Computed values

r2SCAN run on K2NiF4-type Ca2GeO4 (#139) finished: theoretical lowest direct band-gap energy E_dir = 4.439 eV